First-principles data

Q: What does r²SCAN give for Ti3ZnC (Cmcm)?
A: The orbital-resolved DOS at EF for Ti 3d (eV⁻¹ per Ti atom) is 0.86, the orbital-resolved DOS at EF for Zn 3d (eV⁻¹ per Zn atom) is 0.025 and the orbital-resolved DOS at EF for C 2p (eV⁻¹ per C atom) is 0.038.

Q: What does r²SCAN give for LiYPt2Ge2 (P-3m1)?
A: The closest Pt–Ge contact distance is 2.48 angstrom, the closest Li–Ge contact distance is 2.79 angstrom and the closest Y–Pt contact distance is 3.14 angstrom.

Task: estimate the r²SCAN shifted to the HSE06 gap result for AgScS2 (R-3m).
Answer: refractive index perpendicular to the c axis at 589 nm 2.60 and c-axis refractive index at 589 nm 2.74

Q: What does r²SCAN+rVV10 give for C12H12Cl2N2Pt (C2/c)?
A: The electron effective mass me* at 5° from c is 1.8 m0, the electron effective mass at 5° from the normal to the bc plane is 12 m0 and the conduction-band effective mass along b is 14 m0.

Q: What does r²SCAN+rVV10 give for Na2InPuBr8 (P2/m)?
A: The electron density-of-states effective mass is 13 m0, the effective conduction band density of states (300 K) is 1.2e+21 cm^-3, the energy of the next same-spin conduction band above the lowest conduction band is 0.19 eV, the valence-band density-of-states effective mass is 20 m0, the 300 K effective density of valence-band states NV is 2.2e+21 cm^-3 and the separation of the two highest valence bands in the VBM spin channel is 0.09 eV.

Task: estimate the r²SCAN result for Ti2MnAg (P4/mmm).
Answer: density of electronic states at εF 0.65 per eV per atom

Task: estimate the r²SCAN result for CrMnRu4 (Amm2).
Answer: density of electronic states at εF 0.86 per eV per atom

Q: What does r²SCAN give for Ce3Hf2ZrP6 (C2/m)?
A: The ρλ product along the least favorable axis is 27.4 ×10⁻¹⁶ Ω m² and the transport spin polarisation is -53 %.

Task: estimate the r²SCAN+U shifted to the HSE06 gap result for CuMnPdO4 (Imma).
Answer: calculated absorption threshold measured from the band-gap energy 0.45 eV, E_onset (direct absorption, α = 10/μm) 1.32 eV, α_direct at λ = 589 nm 63 per μm and theoretical maximum power conversion efficiency of a 0.5 μm thick solar cell from direct absorption 16.6 %

Task: estimate the r²SCAN+rVV10 result for Y5Sb4Te (Immm).
Answer: elastic modulus c44 28.6 GPa, elastic modulus c55 71.5 GPa and elastic modulus c66 28.8 GPa

Q: What does r²SCAN+rVV10 give for BaPtCuBi2 (P2_1/m)?
A: The ρλ product along the least favorable axis is 37.6 ×10⁻¹⁶ Ω m².

Task: estimate the HSE result for C18H18O2 (P-1).
Answer: calculated electronic band gap 4.43 eV

Q: What does r²SCAN+rVV10 give for NbNi2TeSe2 (P2_1/m)?
A: The mean Bader atomic volume of nickel is 12.2 Å3, the mean Bader atomic volume of niobium is 13.6 Å3, the mean Bader atomic volume of tellurium is 30.5 Å3 and the mean Bader atomic volume of selenium is 28.9 Å3.

Task: estimate the r²SCAN+rVV10 result for UPu2Cl8 (C2/m).
Answer: net magnetic moment μ 0.73 Bohr magnetons per atom

Task: estimate the r²SCAN result for CuZn2AlSe4 (I-42m).
Answer: mean Bader atomic volume of copper 15.5 Å3, mean Bader atomic volume of zinc 14.5 Å3, mean Bader atomic volume of aluminum 6.4 Å3 and mean Bader atomic volume of selenium 31.6 Å3

Q: What does r²SCAN+rVV10 give for C6H4CuN5 (P-1)?
A: The closest C–H contact distance is 1.08 angstrom, the closest C–N contact distance is 1.33 angstrom, the NN N–N separation is 1.33 angstrom, the NN C–C separation is 1.38 angstrom and the closest Cu–N contact distance is 1.98 angstrom.